Calculated properties

## CaIrBr6 [C2/m, monoclinic]
r2SCAN+rVV10 results
electron effective mass along b: 2.3 m_0
m_e* at 3° from a: 5.0 m_0
conduction-band effective mass at 3° from the normal to the (001) plane: 44 m_0

## Rb2Na4Co2O5 [P42/mnm, tetragonal]
r2SCAN+U results
in-plane (ab) electron effective mass: 0.66 m_0
m_e*[001]: 0.65 m_0

## NpSnCl6 [R-3, rhombohedral]
r2SCAN+rVV10 results
in-plane (ab) electron effective mass: 5.3 m_0
m_e*[001]: 4.4 m_0

## NaUBr4 [C2/m]
r2SCAN+rVV10 results
electron effective mass along b: 0.68 m_0
m_e* at 3° from a: 1.1 m_0
conduction-band effective mass at 3° from the normal to the (001) plane: 18 m_0

## Cs4IrO4 [I4/m, tetragonal]
r2SCAN+rVV10 results
in-plane (ab) electron effective mass: 16 m_0
m_e*[001]: 12 m_0

## skutterudite Sn3Ir2Te3 [R-3]
r2SCAN+rVV10 results
in-plane (ab) electron effective mass: 0.37 m_0
m_e*[001]: 0.30 m_0

## TlLa(CO3)2 [C2/c, monoclinic]
r²SCAN results
effective mass of electrons at an angle of 4° to the normal of the (100) plane: 2.8 m_0
electron effective mass along b: 3.1 m_0
m_e* at 4° from c: 13 m_0

## K2MgPu3O12 [P-1, triclinic]
r²SCAN results
m_e* (13° from [01−1]): 2.9 m_0
m_e* (17° from [1−10]): 12 m_0

## PbSmCuSe3 [Cmcm, orthorhombic]
r2SCAN+rVV10 results
m_e*[100]: 0.41 m_0
electron effective mass along b: 0.45 m_0
m_e*[001]: 1.7 m_0

## Fe9Al15O32 [C2, monoclinic]
r2SCAN+U results
electron effective mass along b: 40 m_0

## KYbMo2O8 [Pbcn, orthorhombic]
r²SCAN results
m_e*[100]: 7.3 m_0
m_e*[001]: 17 m_0

## Y3SbO3 [C2/m, monoclinic]
r²SCAN results
m_e* (5° from [101]): 1.9 m_0
electron effective mass along b: 2.8 m_0
m_e* (2° from [10−1]): 8.0 m_0

## Rb2CuHgCl6 [I4/mmm, tetragonal]
r2SCAN+rVV10 results
in-plane (ab) electron effective mass: 2.4 m_0
m_e*[001]: 2.3 m_0

## Rb3Tl3GeO8 [R-3m]
r²SCAN results
in-plane (ab) electron effective mass: 0.29 m_0
m_e*[001]: 0.46 m_0

## Cr(PO4)F [P-1]
r2SCAN+U results
electron effective mass at 12° from the b axis: 0.63 m_0
m_e* at 20° from a: 1.6 m_0
conduction-band effective mass at 11° from the normal to the (001) plane: 4.7 m_0

## CaMgNbO4F [C2/c, monoclinic]
r²SCAN results
m_e* at 5° from c: 0.62 m_0
effective mass of electrons at an angle of 5° to the normal of the (100) plane: 0.88 m_0
electron effective mass along b: 0.91 m_0